DFT results

[r²SCANh] triclinic Zn8Ti7GeN16 (P1, #1): energy of formation = -1.00 eV/atom
[r²SCAN] monoclinic CaBiO2Cl (P21/m, #11): electronic permittivity by r2SCAN = 3.78